Crystal  Symmetry  Method  Cell volume per atom [Å^3/atom]
Ba2TaSnO6  Fm-3m  r2SCAN  15.1